First-principles data

[PBEsol] a 6-atom Ru cluster on hydroxylated α-Al2O3(0001), with 15.3 bridging OH per nm², lowest form found, unreacted with the surface (remark: the same calculation in r2SCAN+rVV10 missed its lab check; rests on an intact structure that is metastable against reacting with the surface): average adatom–adatom binding energy per atom of the cluster, isolated-adatom reference (positive = attractive) = 3.81 eV, energy to remove one atom from the cluster as an isolated adatom = 5.41 eV
[PBEsol] W 3-atom cluster supported on TiN(111) with a complete NH layer occupying the next layer of N sites, most stable cluster geometry obtained, surface reaction not included (remark: the same calculation in r2SCAN+rVV10 missed its lab check; rests on an intact structure that is metastable against reacting with the surface; an idealized termination): average adatom–adatom binding energy per atom of the cluster, isolated-adatom reference (positive = attractive) = 0.46 eV, energy to remove one atom from the cluster as an isolated adatom = 0.72 eV, E_f/atom, referenced to the bulk metal = 3.20 eV, E_b/n relative to isolated gas-phase atoms (positive = bound) = 5.95 eV
[r2SCAN+rVV10] supported Mg_4 cluster on a graphene sheet, most stable cluster geometry obtained, surface reaction not included (remark: this method missed its lab check; a larger cell may hold a lower, longer shape): average adatom–adatom binding energy per atom of the cluster, isolated-adatom reference (positive = attractive) = 0.40 eV, energy to remove one atom from the cluster as an isolated adatom = 1.00 eV, E_f/atom, referenced to the bulk metal = 1.28 eV, E_b/n relative to isolated gas-phase atoms (positive = bound) = 0.54 eV, fragmentation energy, N → 2 + 2 atoms, both fragments adsorbed = 1.41 eV
[RPBE] cluster of 5 Ta atoms on Cu(111), most stable cluster geometry obtained, surface reaction not included (remark: the same calculation in r2SCAN+rVV10 missed its lab check): average adatom–adatom binding energy per atom of the cluster, isolated-adatom reference (positive = attractive) = 2.31 eV, energy to remove one atom from the cluster as an isolated adatom = 3.04 eV, E_f/atom, referenced to the bulk metal = 1.84 eV, E_b/n relative to isolated gas-phase atoms (positive = bound) = 5.64 eV
[r2SCAN+rVV10] W_3 cluster on 1L-MoTe2, most stable cluster geometry obtained, surface reaction not included (remark: this method missed its lab check; an atom lies within the surface; includes the cost of raising sunken adatoms to the surface; rests on an intact structure that is metastable against reacting with the surface; the flat form isn't level): average adatom–adatom binding energy per atom of the cluster, isolated-adatom reference (positive = attractive) = -1.23 eV, energy to remove one atom from the cluster as an isolated adatom = 0.48 eV
[PBEsol] a 2-atom Mo cluster on bare MgO(100), lowest form found, unreacted with the surface (remark: the same calculation in r2SCAN+rVV10 missed its lab check): average adatom–adatom binding energy per atom of the cluster, isolated-adatom reference (positive = attractive) = 2.41 eV, energy to remove one atom from the cluster as an isolated adatom = 4.82 eV, E_f/atom, referenced to the bulk metal = 4.12 eV, E_b/n relative to isolated gas-phase atoms (positive = bound) = 3.00 eV
[r2SCAN+rVV10] a 2-atom Ni cluster on α-cristobalite SiO2(101) with 4.9 single silanols per nm², lowest form found, unreacted with the surface (remark: this method missed its lab check; rests on an intact structure that is metastable against reacting with the surface): average adatom–adatom binding energy per atom of the cluster, isolated-adatom reference (positive = attractive) = 0.66 eV, energy to remove one atom from the cluster as an isolated adatom = 1.32 eV, E_f/atom, referenced to the bulk metal = 3.00 eV, E_b/n relative to isolated gas-phase atoms (positive = bound) = 1.84 eV
[r2SCAN+rVV10] Cu_2 supported on Si(100)(2×1)-F, two F per dimer (one on each dimer atom), lowest-energy isomer located, incl. any surface reaction (remark: this method missed its lab check; an atom lies within the surface; includes the cost of raising sunken adatoms to the surface; it reacts with the surface, and a lower structure may well be missing): average adatom–adatom binding energy per atom of the cluster, isolated-adatom reference (positive = attractive) = 0.34 eV